Within r2SCAN, the neutral O(i) defect in AuRhO2 in P63/mmc, No. 194 (32-atom cell, from the pure elements) is found to have a formation energy of 1.3 eV.
TaWMo2P4 in P3m1, No. 156 was studied in r2SCAN+SOC, where its density of electronic states g(E) within roughly 0.2 eV on either side of the Fermi level equals 0.393 states/eV per atom.
Within HSE06, TiMoN in P4/nmm is found to have a calculated band gap of 0.0 eV.
A neutral Fe vacancy in MgFeIr2 in Fm-3m (32-atom cell) was studied in r2SCAN, where its density of electronic states g(E) within roughly 0.4 eV on either side of the Fermi level equals 0.627 states/eV per atom, its spin polarization near EF equals 18.68 %, its M_tot per cell equals 29.76 Bohr magnetons and its largest local spin magnetic moment μ_spin equals 3.414 Bohr magnetons.
PdSnSe4 in C2/m, No. 12 was studied in rVV10, where its heat of formation equals -0.3 eV per atom.
The neutral Si(V) defect in MgVSiO5 in Cc, No. 9 (32-atom cell, from the pure elements) was studied in PBEsol, where its formation energy equals -0.8 eV.
Within r2SCAN+SOC, Sc3PtZn3Si2 in P31m, No. 157 is found to have a density of electronic states g(E) within roughly 0.4 eV on either side of the Fermi level of 0.364 states/eV per atom.
The Cl(O) defect in cupric sulfate in P-42c, No. 112 (1 in 16) was studied in LDA (remark: doubtful: it includes the strain energy of another functional's geometry), where its energy of substitution equals 0.8 eV.
SrPdCuGe2(100) in I-4m2, No. 119 (8.6 Å film) was studied in LDA, where its density of electronic states g(E) within roughly 0.2 eV on either side of the Fermi level equals 0.612 states/eV per atom.
In2AlSb3(010) in Cmc21, No. 36 (9.1 Å film) was studied in PBEsol, where its work function φ equals 4.3 eV.
Within rev-vdW-DF2, the neutral Se(Pt) defect in TiPtS2Se2 in Pm, No. 6 (24-atom cell, from the pure elements) (remark: doubtful: it includes the strain energy of another functional's geometry) is found to have a formation energy of 1.9 eV.
A two-dimensional (2D) nanosheet of HfTaS3Se in Pm, No. 6 (1 layer) was studied in HSEsol, where its calculated band gap equals 0.0 eV.